Simulation summary

When Ti5TaN6 [C2/m] is calculated with r2SCAN meta-GGA, the crystallographic density Dx is 7.20 g/cm³, the decomposition energy (negative if stable) is 39 meV per atom, the cohesive energy per atom is 6.82 eV/atom and the density of states at the Fermi level is 0.43 per eV per atom.

We ran DD-r2SCANH with spin-orbit coupling on Ge2SiSe6 [C2/c, monoclinic] and found that its offset of the lowest direct gap above the band gap computed with DD-r²SCANH is 0.12 eV.

We ran r2SCAN+rVV10 on ZrRhP [Pnma, orthorhombic] and found that its volume per atom is 15 Å³ per atom.

We ran r2SCAN meta-GGA on tetradymite-type Sb2Te2Se and found that its electronic part of the relative permittivity at the r²SCAN level is 28.36.

We ran HSE06 hybrid DFT on Cu2GeSe3 [Cc, monoclinic] and found that its magnetic moment per atom is 0.0 μB/atom.

When Ba24Mn7NbO40 [I-4m2, tetragonal] is calculated with r2SCAN+U, the E_form is -2.7 eV/atom.

When the CoNi(111) surface [Pmma, orthorhombic] is calculated with r2SCAN meta-GGA, the surface energy per unit area is 2.5 J/m^2.

When Ba4Y2O7 [P2_1/c, monoclinic] is calculated with r2SCAN meta-GGA, the E_form is -3.1 eV/atom.

When Ba2HgO2Cl2 [C2/m, monoclinic] is calculated with r2SCAN, averaged at 300 K, over all directions, the mean hole effective mass mh* is 4.68 m_e.

When MnFe2 [Cmcm, orthorhombic] is calculated with r2SCAN meta-GGA, the magnetic moment per atom is 0.0 μB/atom.

We ran r2SCAN+rVV10 on NiMo6Te8 [P1, triclinic] and found that its bulk modulus B is 51 GPa.

When Th5Ru19P12 [P-62m] is calculated with r2SCAN meta-GGA, the crystallographic density Dx is 10.41 g/cm³, the decomposition energy (negative if stable) is -56 meV per atom, the cohesive energy per atom is 6.24 eV/atom and the density of states at the Fermi level is 0.37 per eV per atom.

When the Zr5AlSn3(0001) surface [P6_3/mcm, hexagonal] is calculated with r2SCAN meta-GGA, the surface energy per unit area is 1.7 J/m^2.

When UNiSb2 [P4/nmm, tetragonal] is calculated with r2SCAN+rVV10, the volume per atom is 22 Å³ per atom.

We ran r2SCAN meta-GGA on the (010) surface of CdZn4O5 [Cc] and found that its surface energy per unit area is 1.0 J/m^2.

We ran HSE06 hybrid DFT on Ag8In7IrTe8Se8 [C2, monoclinic] and found that its calculated band gap is 0.7 eV.

We ran r2SCAN+rVV10 on a neutral Ba vacancy in BaPd2BiSb [P21/m] (Ba-rich) and found that its formation energy E_f is 4.3 eV.

When La2Ti2O7 [Cmc21] is calculated with HSE06 hybrid DFT, the calculated direct gap Eg^dir is 4.62 eV and the calculated energy gap including spin-orbit interaction is 4.45 eV. In the lab, La2Ti2O7 (monoclinic perovskite, P21) shows a band gap of 3.8 eV.

When ScCrO3 [Pnma, orthorhombic] is calculated with r2SCAN+U+rVV10, the calculated direct gap Eg^dir is 2.90 eV.

We ran GW (G₀W₀@r2SCAN) on Ca3AlAs3 [Pnma, orthorhombic] (start: r²SCAN) and found that its calculated band gap is 1.8 eV.

When the (110) surface of Gd3AlO6 [Cmc21] is calculated with r2SCAN meta-GGA, the surface energy per unit area is 1.1 J/m^2.

When a neutral Th vacancy defect in ThRhSn [P-62m, hexagonal] is calculated with r2SCAN meta-GGA, the change in total cell magnetization due to one vacancy is 0.00 Bohr magnetons.

When Rb2Al2Sb2O7 [P-3m1] is calculated with HSE06 hybrid DFT, the calculated direct gap Eg^dir is 4.81 eV and the calculated energy gap including spin-orbit interaction is 4.64 eV.

We ran r2SCAN+rVV10 on the Sb3TeSe6(110) surface [P2_1/m, monoclinic] (remark: perhaps lowered by a distortion) and found that its surface energy per unit area is 0.2 J/m^2.